DFT results

orthorhombic Cu2GeTeS2 in Imm2, no. 44, niobium incorporated on the copper sublattice; the study of a defect (r2SCAN, against HSE06's band edges); formation energy of the defect with the Fermi level at mid-gap, under growth conditions that favour it: 3.05 eV
trigonal GeSb4Te7, interstitial carbon; the study of a defect (r2SCAN+rVV10, against HSE06's band edges); formation energy of the defect with the Fermi level at mid-gap, under growth conditions that favour it: 4.34 eV; formation energy of the interstitial with the Fermi level at midgap, referenced to the pure element: 4.34 eV
3C-SiC in F-43m, no. 216, interstitial magnesium; the study of a defect (r2SCAN, against HSE06's band edges); formation energy of the defect with the Fermi level at mid-gap, under growth conditions that favour it: 4.53 eV; formation energy of the interstitial with the Fermi level at midgap, referenced to the pure element: 4.53 eV
Ge4TeSe3 in Pmn21, Ge on Se's site; the study of a defect (r2SCAN+rVV10, against HSE06's band edges); formation energy of the defect with the Fermi level at mid-gap, under growth conditions that favour it: 0.87 eV; mid-gap defect formation energy minimised over sites and allowed chemical potentials: 0.87 eV
Ag2MgGeSe4 in I-4, interstitial Pd; the study of a defect (r2SCAN+rVV10, against HSE06's band edges); formation energy of the defect with the Fermi level at mid-gap, under growth conditions that favour it: 1.30 eV; formation energy of the interstitial with the Fermi level at midgap, referenced to the pure element: 0.65 eV
spinel Lu2MgSe4, interstitial hydrogen; the study of a defect (r2SCAN+rVV10, against HSE06's band edges); formation energy of the defect with the Fermi level at mid-gap, under growth conditions that favour it: 1.70 eV
tetragonal In2AsP in P-4m2, no. 115, interstitial oxygen; the study of a defect (r2SCAN+rVV10, against HSE06's band edges); formation energy of the defect with the Fermi level at mid-gap, under growth conditions that favour it: 1.71 eV; formation energy of the interstitial with the Fermi level at midgap, referenced to the pure element: -1.57 eV
CuIn5S8 in F-43m, P on S's site; the study of a defect (r2SCAN, against HSE06's band edges, with one trapped carrier's self-interaction removed); formation energy of the defect with the Fermi level at mid-gap, under growth conditions that favour it: 1.36 eV